Calculated properties

compound; space group; system; functional; ⁶⁷Zn quadrupolar coupling constant CQ [MHz]; asymmetry parameter of the electric-field-gradient (EFG) tensor; spin-up minus spin-down electron count in the atom's Voronoi cell [electrons]; s contribution to the site's PAW-sphere spin magnetisation [electrons]; local p-channel spin population (PAW-sphere projection) [electrons]; d-projected spin magnetization within the atom's PAW sphere [electrons]
wurtzite zinc oxide; P6₃mc; N_{O}-V_{Zn}, charge -2, spin 1/2, about Cs symmetry, nucleus: Zn with 1 N at 1.91 Å and 3 O at 1.96 to 2.03 Å, 1.91 Å from the atom with the most spin; HSE06; -24.0; 0.10; 0.014; -0.007; -0.004; 0.021